1. CePdAs2 (space group P4/nmm): PBEsol+U+SOC DOS within ~0.2 eV of E<sub>F</sub> 0.979 states/eV per atom
2. Ba1 Pb3 Pt1 (space group I4mm): PET-OMat-S (machine-learned potential) C<sub>44</sub> 12.64 GPa, Voigt-Reuss-Hill Poisson ratio ν<sub>VRH</sub> 0.369, polycrystalline longitudinal sound velocity 2.583 km/s, transverse acoustic velocity v<sub>T</sub> in polycrystalline form 1.177 km/s, Debye temperature (elastic) 125.8 K
3. Al7 Fe2 Ni1 Ru4 (space group C2/m): r2SCAN meta-GGA net magnetization 0.22 μB per atom
4. Ag2 In1 La4 Rh1 (space group R-3m): PET-OMAD-S (machine-learned potential) (remark: without LO-TO splitting) top zone-centre optical mode 124 cm-1
5. tungsten disulfide, freestanding sheet, in-plane strain: +1%, biaxial: DFT-LDA (remark: without LO-TO splitting) top zone-centre optical mode 438 cm-1
6. As1 Fe4 La2 N2 P1 (space group Amm2), without spin polarization: optB88-vdW DOS within ~0.4 eV of E<sub>F</sub> 0.779 states/eV per atom
7. As1 Ba1 (space group P-6m2): PET-MAD-S 1.6 (machine-learned potential) bulk modulus B<sub>0</sub> 35 GPa
8. K2ZrI4Br2 (space group I4/m): DFT-LDA (remark: without LO-TO splitting) top zone-centre optical mode 241 cm-1